When B1 NaBr is calculated with GGA-PBE, the enthalpy of formation is -1.58 eV per atom. Experimentally, NaBr (Fm-3m) has a formation enthalpy of -361.4 kJ/mol, or -1.873 eV/atom (B1, 298 K). We ran GGA-PBE on Au2 Ga1 Mg1 (P6_3/mmc) and found that its enthalpy of formation is -0.43 eV per atom. We ran r²SCAN on Au1 C4 Li3 (I4/mmm) and found that its enthalpy of formation is 0.16 eV per atom. We ran r²SCAN on Ni3 P6 Sn1 (Pmma) and found that its enthalpy of formation is -0.25 eV per atom.